Computed values

r²SCAN+rVV10 predicts that the (001) face of C18H30CdN4O6S2 (P-1) (terminated by H over 2 H, OH, H and C2H2, from the bulk band edges) has an E_vac − E_CBM of 2.6 eV.
r²SCAN with HSE06 band edges predicts that a Si-on-S antisite (Si_S) in monoclinic Cu2SiS3 (under growth conditions most conducive to the defect, on the 4a site at (0.39, 0.08, 0.14)) (remark: further charges may be stable) has a formation energy (charge -2, Fermi level at VBM) of 4.44 eV.
r2SCAN gives the (11-21) face of SnPdLa (P-62m) (terminated by PdSn over La and, on the other side, terminated by 2 Pd over 2 La) a mean surface excess energy per unit area of 0.96 J/m2 and a mean surface stress (fxx + fyy)/2 (tension positive) of 1.4 N/m.
r²SCAN+U predicts that the (10-1) face of Cr3NaO8 (C2/m) (terminated by 2 O over 2 O and Cr, from the bulk band edges) has an E_vac − E_CBM of 5.6 eV.